Crystal	Space group	Functional	Remark	Cell volume per atom [A^3/atom]
chromium diarsenide (CrAs2)	P6_3/mmc	r2SCAN meta-GGA	-	17
ordered AgZnIn0.5Ga0.5	Pm	MACE-MPA-0 (machine-learned potential)	doubtful: it relaxed to a cell whose proportions differ from the given one's by over 8%	18